formula & space group & theory & mean free path of electrons at 300 K in r2SCAN, with any correction for spin-orbit coupling [nm] & phonon-limited resistivity at 300 K in r2SCAN, with any correction for spin-orbit coupling [μΩ cm] & resistivity at 300 K of a square wire 8 nm wide in r2SCAN, with any correction for spin-orbit coupling [μΩ cm] & Drude lifetime of the electrons at 300 K in r2SCAN, with any correction for spin-orbit coupling [fs] & ratio of the highest to the lowest resistivity by direction in r2SCAN, with any correction for spin-orbit coupling & phonon-limited resistivity at 300 K along the best direction in r2SCAN, with any correction for spin-orbit coupling [μΩ cm] \\
\hline
BiNbTi2 & P4/mmm, #123 & the Boltzmann equation for a metal (on r2SCAN's electron-phonon coupling, with PBEsol's spin-orbit correction) & 4.2 & 35.22 & 35.1 & 9.8 & 1.68 & 25.76 \\